PBEsol run on ScAg2Sb (space group P4/mmm), Ta on the Sc site, 1-in-8 replacement (remark: doubtful) finished: substitution energy = 2.42 eV
SevenNet-0 (machine-learned potential) run on Ga2AlAsSb2 (space group Pm), Si on the Ga site (site 3 of 4), 1-in-8 replacement finished: substitution energy = 0.77 eV
r2SCAN run on AuAg3In (space group R3m), Zn on the In site, 1-in-7 replacement (remark: doubtful) finished: substitution energy = -0.24 eV
SevenNet-l3i5 (machine-learned potential) run on AgGa2Se4 (space group P-42m), In on the Ag site, 1-in-4 replacement finished: substitution energy = -2.07 eV